Computed values

Formula & Space group & Theory & Reflection dip wavelength λ$_{dip}$ [nm] & Reflectance at the dip [%] \\
\hline
BaNi2P2 & Fddd & r2SCAN & 460 & 26 \\
Cu2HgSnTe2Se2 & Fmm2, orthorhombic & r2SCAN+rVV10 & 460 & 31 \\
Au$_3$Cd & Pm$\bar{3}$m & r2SCAN & 480 & 51 \\
Mg14ZrCu & P-6m2 & r2SCAN & 480 & 73 \\
Na$_2$Tl & C222$_1$ & r2SCAN & 740 & 64 \\
Mg$_3$NiGa$_3$ & C2/m & r2SCAN & 540 & 52 \\
Sc$_4$RuRh$_3$ & I4/mmm & r2SCAN & 410 & 33 \\
Cs$_2$KPa$_2$O$_7$ & I4/mmm & r2SCAN & 500 & 6 \\
Zr4NbC5 & I4/mmm & r2SCAN & 400 & 39 \\
VMo$_2$Cr & Fm$\bar{3}$m & r2SCAN & 420 & 57 \\
ThMgSi2 & I41/amd & r2SCAN & 400 & 50 \\
LaAu$_2$Ge$_3$ & I4/mmm & r2SCAN & 650 & 51 \\